Calculated properties

- Ag at the Σ5 (210)[001] symmetric tilt grain boundary of Ir (fcc), substitutional at Ir site, 3.03 solute atoms/nm²: DFT (r2SCAN) d_min(Ag-Ir) 2.85 angstrom, Bader charge of the Ag solute 0.23 e, grain boundary expansion relative to the clean boundary, measured along the boundary normal 0.08 angstrom